First-principles data

At the HSE06 on r2SCAN geometries level, a Zn atom (bonded to 3 O; to 4 O without the defect; 2.43 Å from the defect) at an O vacancy (charge 0; the missing O was bonded to 1 In and 3 Zn; nearest metals In at 1.6 Å, Zn at 1.8 Å, Zn at 2.3 Å, Zn at 2.4 Å and Ga at 3.6 Å) in amorphous In-Ga-Zn oxide (In:Ga:Zn = 1:1:2) (remark: such values missed their lab check; a learned potential made the glass) shows a ⁶⁷Zn quadrupole coupling constant (C_Q) of 46.8 MHz.